Simulation summary

orthorhombic SrYCo4C4 in F222 was studied in PBE, where its average DOS within approximately ±0.2 eV of the Fermi level equals 0.679 states/eV per atom.
cubic ScPb2PSe6 in Fm-3m was studied in PBE, where its average DOS within approximately ±0.2 eV of the Fermi level equals 0.576 states/eV per atom.
Within PBE, monoclinic NbV2Si6 in C2/m is found to have an average DOS within approximately ±0.2 eV of the Fermi level of 0.391 states/eV per atom.
ThGeSe in I4/mmm (-1.2% uniaxial strain along [100]) was studied in SCAN, where its average DOS within approximately ±0.2 eV of the Fermi level equals 0.148 states/eV per atom.
Within r2SCAN, FeB-type YPt (-1.2% uniaxial strain along [001]) is found to have an average DOS within approximately ±0.2 eV of the Fermi level of 0.562 states/eV per atom, a strain-induced change in total energy of 1.046 meV atom⁻¹ and a stress along the uniaxial loading direction (positive for tension) of -1.142 GPa.
Within PBE, rhombohedral Sr2Hg4CdSn in R-3m is found to have an average DOS within approximately ±0.2 eV of the Fermi level of 0.493 states/eV per atom, a Voigt–Reuss–Hill shear modulus of 7.53 GPa, an E_Hill of 21.01 GPa, an elastic stiffness constant C11 of 43.88 GPa, an elastic stiffness constant C12 of 28.59 GPa and an elastic stiffness constant C13 of 24.40 GPa.
hexagonal MoP in P6_3/mmc was studied in r2SCAN, where its average DOS within approximately ±0.2 eV of the Fermi level equals 0.415 states/eV per atom and its Fermi-surface average of vF equals 6.132 10⁵ m/s.
hexagonal Li6CSe in P-6m2 (at 12 GPa) was studied in PBE, where its average DOS within approximately ±0.2 eV of the Fermi level equals 0.104 states/eV per atom.
Within PBE, an isolated sheet of MoTe2 is found to have an average DOS within approximately ±0.2 eV of the Fermi level of 0.183 states/eV per atom.
Within PBEsol, Zr3Ga2 in P4/mbm (+1.5% biaxial strain in the (001) plane) is found to have an average DOS within approximately ±0.2 eV of the Fermi level of 1.042 states/eV per atom and an average in-plane stress (σxx + σyy)/2 (tensile > 0) of 1.258 GPa.
Within r2SCAN+SOC, ThSb2 in P4/nmm is found to have an average DOS within approximately ±0.2 eV of the Fermi level of 0.360 states/eV per atom.
orthorhombic Li4SnSiAs4 in Amm2 was studied in LAK, where its average DOS within approximately ±0.2 eV of the Fermi level equals 0.227 states/eV per atom.